Simulation summary

We ran ωB97M-V/SMD//B3LYP-D4 on aqueous-phase Si–N bond scission by F⁻/NH₄⁺ in the SiN_x model cluster Si(NHSiH₃)₂(OH)-NHSiH₃ (3 further explicit waters, etchant at 1 mol/L, its parts already together, associative path) (remark: this method missed its lab check; ωB97M-V's Si-N barriers are far below those from measured etch rates) and found that its maximum Gibbs energy rise from the reactants or any minimum to a later transition state at 25 °C is 44.5 kJ/mol and its log10 of the pseudo-first-order Eyring rate constant per bond in s⁻¹ at 25 °C and 1 mol/L preassociated etchant is 5.0.